Computed values

## β-Si₃N₄(0001) termination carrying 6.0 NH₂ + 6.0 NH per nm², C atom (bonded to 3 F and C; C-F 1.34 to 1.35 Å, C-C 1.53 Å) of intact adsorbed hexafluoroacetylacetone (enol), at a coverage of 0.67/nm²
PBEsol ΔSCF on r2SCAN+rVV10 geometries results
remark: its lab check passed, but had no case like this; at best metastable, as a reacted form is lower; less sure, as electrons probably drifted into a level that the hole pulls down
C 1s BE (vs. E_vac of the adsorbate-free surface, one-point calibration to experiment): 295.40 eV

## elementary step Al(N(CH₃)₂)2(Me-amd)* → Al(N(CH₃)₂)(Me-amd)* + N(CH₃)₂* over RhAl(110) with mixed Al/Rh termination, Me-amd: N,N'-dimethylacetamidinate
rev-vdW-DF2 results
remark: this method missed its lab check; the barrier may be far too high, as the path may not begin at the reactant's lowest pose
forward barrier Ea,fwd, referenced to the adsorbed reactant: 0.83 eV
transition-state energy relative to the gas-phase reactant: -1.73 eV

## dehydrated a-SiO₂ (strained, exposed Si sites, 1.4 free OH nm⁻²), surface O atom (bonded to Si, and to B of the adsorbate; 0.9 Å below the adsorbate-free surface's top heavy atom) beside reacted BF3 (split into BF2 (on O) and F (on Si)), at a coverage of 0.69/nm²
HSE06 ΔSCF on r2SCAN+rVV10 geometries results
remark: its lab check passed, but had no case like this; one small patch, and a learned potential made the glass; the surface is metastable, as it has a lower form; other products may be lower
O 1s BE (vs. E_vac of the adsorbate-free surface, one-point calibration to experiment): 538.98 eV
O 1s CLS relative to the substrate component: 0.82 eV

## pair of neutral Ga and Ge atoms in vacuum, vs. Ecm, classical scattering on the repulsive part of V(r), lowest state found
scalar-relativistic PBE0 results
remark: not checked against measurements
diffusion cross section at 100 eV: 3.67 Å²
diffusion cross section at 300 eV: 2.34 Å²
diffusion cross section at 1000 eV: 1.30 Å²
diffusion cross section at 3000 eV: 0.662 Å²

## a Si vacancy near the interface of pseudomorphic Si0.5Ge0.5 on Si(001), 4.9 Å into the Si0.5Ge0.5 from interface 1, at a site bonded to 2 Ge + 2 Si
TASK results
remark: one site in one model; shallow levels aren't counted
stable defect charge at EF − EV = 0, with EV that of Si₀.₅Ge₀.₅: 0.00 e
stable defect charge state at EF = EC of Si₀.₅Ge₀.₅: -2 e

## bare (0001) face of ruthenium, reaction Ru(PhEt)(Et-chd) → Ru(PhEt)* + Et-chd* (Ru(PhEt)(Et-chd) = (1-ethyl-1,4-cyclohexadiene)(ethylbenzene)ruthenium) at a full inhibitor layer of acetic acid (bound by AcOH → C2H3O2* + ½ H2; 7.6 per nm²), 1.57 nm² surface unit cell
rev-vdW-DF2//r2SCAN+rVV10 results
remark: not checked against measurements; a structure isn't fully relaxed; a surface atom is drawn up, over an unknown barrier; from a constrained structure, not a true saddle; its electronic state is in doubt
energy of the transition state with respect to the separated reactants: 6.07 eV
activation barrier relative to the adsorbed state: 6.52 eV
change in transition-state energy on inhibition, inhibited minus uninhibited, most favourable site on each surface: 7.73 eV

## Y-doped monoclinic ZrO₂ (P21/c) with Y on 12.5% of cation sites and charge-compensating vacancies on 3.12% of O sites, +2% biaxial strain relative to the polar phase's (111) plane, lowest-energy orientation for this phase, one Zr₂₈Y₄O₆₂ SQS cell
r2SCAN+rVV10 results
cell volume normalized per cation site: 34.77 Å^3
in-plane film stress, averaged over the two in-plane directions (tensile > 0): -1.4 GPa

## gas-phase dissociative electron attachment e⁻ + Ge(vinyl)2 → Ge(vinyl) + C2H3⁻
PBE0-D3(BJ)//ωB97X-D3(BJ) results
remark: not checked against measurements
0 K thermochemical limit for the reaction: 2.63 eV

## gas-phase reaction Se(iPr)2 → SeH(iPr) + propene
ωB97M(2)//PBE0-D3(BJ) results
remark: not checked against measurements
enthalpy change of the reaction at 298 K: 92.1 kJ mol⁻¹

## decomposition of adsorbed Co(PF₃)₂ to adsorbed Co(PF₃) and adsorbed PF₃ on the Co(0001) surface
r2SCAN+rVV10//rev-vdW-DF2 results
remark: this method puts whole depositions too far uphill; a bond is so stretched that an adsorbate may be little more than its pieces; a ligand is bound by another atom than usual
ΔE_rxn (species adsorbed separately): -0.13 eV

## an adlayer of NH2 on Ni-terminated δ-Ni2Si(100) (axes b < a < c), 1.05 nm² cell
rev-vdW-DF2 results
WF at 1.0 per nm²: 4.48 eV
Bader net charge per adsorbed species (mean) at 1.0/nm²: -0.62 e
WF at 3.8 per nm²: 3.48 eV
Bader net charge per adsorbed species (mean) at 3.8/nm²: -0.66 e
WF at 5.7 per nm²: 2.90 eV
Bader net charge per adsorbed species (mean) at 5.7/nm²: -0.67 e

## amorphous SiO2 with one OH group to six Si (modelled as Si36O75H6), reaction Si-O + NH3 → Si-NH2 + H-O of one molecule with one Si-O bond, at one 1.61 Å bond picked as typical, with the attacked Si bonded to 4 O, and the leaving O to 2 Si at an angle of 134° to the bond
PBE0-D3(BJ) on r2SCAN+rVV10 geometries results
remark: the same calculation in r2SCAN+rVV10 missed its lab check on reaction energies; the glass is a bond-switching model
net reaction energy E_rxn (reference: molecule in vacuum and empty glass matrix, negative values favorable): 1.06 eV

## gas-phase dissociative ionization e⁻ + GaMe(OtBu) → Ga(OtBu) + CH3⁺ + 2 e⁻
PBE0-D3(BJ)//ωB97X-D3(BJ) results
remark: not checked against measurements
0 K thermochemical limit for the reaction: 10.94 eV

## wurtzite AlN (space group P6₃mc, no. 186), diffusion of the Zr_{Al}-V_{Al} complex, path: the lowest for long-range travel, charge -2
HSE06 results
remark: a rival form or path lies close; not checked against measurements
lowest principal value of the elastic dipole difference, saddle point minus orientation-averaged ground state (positive = expansive): -6.7 eV
middle principal value of the elastic dipole difference between the transition state and the orientational average of the ground state, positive for expansion: -0.3 eV
largest eigenvalue of ΔPij = Pij(saddle) − ⟨Pij(ground state)⟩ averaged over orientations (positive for lattice expansion): 16.1 eV

## polar Pca2₁ phase of HfO₂ with 6.25 cat.% Mg and compensating vacancies on 3.12% of O sites, biaxially strained (+2%) (001) film, one Hf₃₀Mg₂O₆₂ special quasi-random supercell, monodomain state, direction 1 the long axis and direction 3 the polar axis, with P measured from fluorite
r2SCAN+rVV10 results
clamped-ion piezoelectric constant e33: 0.48 C/m2
internal-strain contribution to the piezoelectric constant e33: -1.88 C/m2
clamped-ion elastic constant C33: 428 GPa

## (100)-oriented β-ZrF₄ surface, reaction Zr(C2H5)* + 3 F* → Zr vacancy + ZrF3(C2H5)(g) at a top Zr atom (originally bonded to 6 F), surface unit cell of 1.54 nm²
RPBE//r2SCAN+rVV10 results
remark: not checked against measurements
desorption energy of the etching product: 0.50 eV